Simulation summary

When Ta3NbN4 in Pm is calculated with DFT-PBE, the lattice constant a is 5.657 Å, the unit-cell edge length b is 3.204 Å, the cell length c is 5.749 Å and the conventional unit cell angle β is 90.75 degrees.
When In3Al2P5 in R3m is calculated with PET-OMat-S (machine-learned potential) (remark: without LO-TO splitting), the ω_max(Γ) is 433 1/cm.
We ran DFT-HSE06 on a neutral Nb vacancy in NbS2Cl2 in C2/m (30-atom cell) and found that its calculated largest spacing between adjacent energy levels near the Fermi level is 1.013 eV, its calculated energy of the lowest unoccupied state relative to the highest occupied state is 0.055 eV and its maximum local spin moment is 0.205 μB. In experiments on undoped NbS2Cl2 (C2/m), the band gap is 1.89 eV (single crystal, 298 K, indirect, optical absorption).
We ran DFT-PBE on Ag substituting for Pd in Pd in Fm-3m (1 in 27) and found that its substitution energy E_sub is -0.04 eV.
We ran PET-MAD-S 1.6 (machine-learned potential) on NaBi(110) in P4/mmm (4.8 Å slab) and found that its surface energy is 0.23 J/m².
When InGa2Al2Sb5(11-20) in R3m (4.4 Å slab) is calculated with DFT (LDA), the calculated band gap is 1.17 eV.
We ran DFT-PBEsol on GST225 in Cm and found that its min. internuclear distance is 2.742 Å.
When neutral interstitial zirconium (Zr_i) in ZrCuSi2 in P4/nmm (32 atoms per supercell, pure elements as reference) is calculated with DFT-PBE (remark: doubtful: it includes the strain energy of another functional's geometry), the ΔE_f is 2.71 eV.